First-principles data

Q: What does r2SCAN give for V8Co intermetallic (C2/m) (remark: the magnetic order is undecided)?
A: The largest atomic moment is 0.61 μB, the magnetisation is 0.11 T and the size of the spin polarisation at Fermi level is 25 %.